Calculated properties

r²SCAN run on Na2Mg3(SO4)3(OH)2·4H2O (space group Cmc21) finished: elastic tensor component C44 = 27.9 GPa, elastic tensor component C55 = 26.9 GPa, elastic tensor component C66 = 11.0 GPa